* a rearranged form of bare monoclinic ZrO2(001), after adsorbing 11.2 HBr per nm², 1.07 nm² cell: r²SCAN+rVV10 (remark: a rebuilt layer, which a real surface needn't reach; from a provisional projection) arithmetic mean of the Br-Zr ICOHP over added Br atoms bonded to 1 Zr -4.13 eV, mean BO(Br–Zr) by ICOBI, added Br bonded to 1 Zr 0.89